Computed values

Within DFT-HSE06, the Be–In complex (BeGa–InGa) in alpha-gallium(III) nitride (charge 0, spin 1/2, about C1 symmetry, nucleus: Ga with 4 N at 1.93 to 1.96 Å, 1.94 Å from the atom with the most spin) is found to have a ⁶⁹Ga quadrupole coupling constant of 14.5 MHz, a nuclear quadrupole coupling asymmetry η of 0.20, an atomic spin population (Voronoi partitioning) of -0.005 electrons, a s-orbital spin population in the atom's PAW sphere of -0.005 electrons, a site-projected net spin of p character (PAW sphere) of -0.010 electrons and an integrated d spin density inside the atomic PAW sphere of 0.009 electrons.